According to r2SCAN, YPdCuSi2 [I-4m2] has a bulk resistivity at room temperature of 11.0 μΩ cm.

According to r2SCAN, Ca2Rh5B4 (calcium rhodium boride) [Fmmm, #69] has a bulk resistivity at room temperature of 44.0 μΩ cm.

According to r2SCAN, ErZn2 [Imma] has a bulk resistivity at room temperature of 28.0 μΩ cm.

According to r2SCAN, Ni2GeSi [Pmc21, #26] has a bulk resistivity at room temperature of 10.0 μΩ cm.

At the PBEsol + SOC level, HfMoAs [P-62m] shows a bulk resistivity at room temperature of 65.0 μΩ cm.

At the r2SCAN level, BaRh2P2 (barium rhodium phosphide) [I4/mmm, #139] shows a bulk resistivity at room temperature of 36.0 μΩ cm.

According to PBEsol, GdMnSi [P4/nmm] has a bulk resistivity at room temperature of 98.0 μΩ cm.

According to PBEsol, Pd5Al intermetallic [Pnma, #62] has a bulk resistivity at room temperature of 9.3 μΩ cm.